Cr5 O14 Sr5 (space group R-3m, #166) was studied in r²SCAN+rVV10, where its magnetic moment equals 0.0 μB per atom.
Within DFT-r2SCAN, O1 Sc1 Ti1 (space group P4/nmm, #129) is found to have a magnetic moment of 0.0 μB per atom.
Within DFT-r2SCAN, ordered GdI<sub>0.5</sub>Cl<sub>2.5</sub> (space group Pm, #6) (remark: the magnetic order is undecided) is found to have a magnetic moment of 1.8 μB per atom.
Bi2 Co1 Ti4 (space group I4/mcm, #140) was studied in r²SCAN+rVV10 (remark: the magnetic order is undecided), where its magnetic moment equals 0.0 μB per atom.
Within DFT-r2SCAN, As1 Bi1 Cu1 Sb1 (space group P4/mmm, #123) is found to have a magnetic moment of 0.0 μB per atom.
Sr2Ca2P2O (space group I4/mmm) was studied in r²SCAN+rVV10, where its magnetic moment equals 0.0 μB per atom.
Within r²SCANh, Ba2HfS4 (space group I4/mmm) is found to have a magnetic moment of 0.0 μB per atom.
Cu2 Pd1 Zn5 (space group I4/mmm, #139) was studied in DFT-r2SCAN, where its magnetic moment equals 0.0 μB per atom.
Sb3 Y5 (space group P6<sub>3</sub>/mcm, #193) was studied in r²SCAN+rVV10 (remark: the magnetic order is undecided), where its magnetic moment equals 0.2 μB per atom.
Within DFT-r2SCAN, Ge1 Hg1 S1 (space group P2<sub>1</sub>/m, #11) is found to have a magnetic moment of 0.0 μB per atom.
Ga1 Y1 Zn3 (space group I4mm, #107) was studied in r²SCAN+rVV10, where its magnetic moment equals 0.0 μB per atom.
CaFe2O4-type strontium indium oxide was studied in DFT-HSE06, where its magnetic moment equals 0.0 μB per atom.